r²SCAN+rVV10 predicts that InTl6As3 (space group P21/m, no. 11) has a density of 9.04 g/cm³, a cohesive energy of 2.61 eV/atom and a states at Fermi level of 0.03 per eV per atom.

GGA-PBE gives Pt2YSi (space group Cmcm, no. 63) a density of 11.21 g/cm³, an energy above competing phases of 38 meV/atom, a cohesive energy of 6.09 eV/atom and a states at Fermi level of 0.69 per eV per atom.

r²SCAN gives Au2Ti (space group I4/mmm, no. 139) a density of 14.50 g/cm³, an energy above competing phases of -61 meV/atom, a cohesive energy of 4.33 eV/atom and a states at Fermi level of 0.41 per eV per atom.

r²SCAN predicts that Cd2P3I (space group C2/c, no. 15) has a density of 5.08 g/cm³, an energy above competing phases of 3 meV/atom and a cohesive energy of 2.59 eV/atom.

r²SCAN gives CrReB (space group P4/mbm) a density of 13.15 g/cm³, an energy above competing phases of -3 meV/atom, a cohesive energy of 6.03 eV/atom and a states at Fermi level of 0.74 per eV per atom.

GGA-PBE predicts that LaCrGe3 (space group P63/mmc) has a density of 7.06 g/cm³, an energy above competing phases of -6 meV/atom, a cohesive energy of 4.36 eV/atom and a states at Fermi level of 0.44 per eV per atom.

r²SCAN predicts that TlAuY (space group P-62m, no. 189) has a density of 11.62 g/cm³, an energy above competing phases of 13 meV/atom, a cohesive energy of 3.88 eV/atom and a states at Fermi level of 0.33 per eV per atom.

r²SCAN predicts that LiSrSF (space group P4/nmm) has a density of 3.46 g/cm³, an energy above competing phases of 41 meV/atom and a cohesive energy of 4.58 eV/atom.